Calculations on tetragonal HfPd$_{2}$Cu (P4/mmm) with PET-MAD-S 1.6 (machine-learned potential) yield an E$_{form}$ of -0.59 eV/atom. With DFT-PBEsol, we obtain for Ba2Mg4CoPt (Pm) a cell volume per atom of 25.1 A^3/atom.